First-principles data

Crystal; Space group; Functional; Result
tetragonal YPd2Si2; I4/mmm; r²SCAN; "Fermi-level DOS projected onto Y 4d orbitals (per eV per Y atom) 0.59; Fermi-level DOS projected onto Pd 4d orbitals (per eV per Pd atom) 0.31; Fermi-level DOS projected onto Si 3p orbitals (per eV per Si atom) 0.32"
orthorhombic La3BC3; Cmcm; r²SCAN; "Fermi-level DOS projected onto La 5d orbitals (per eV per La atom) 0.056; Fermi-level DOS projected onto La 4f orbitals (per eV per La atom) 0.003; Fermi-level DOS projected onto B 2p orbitals (per eV per B atom) 0.001; Fermi-level DOS projected onto C 2p orbitals (per eV per C atom) 0.036"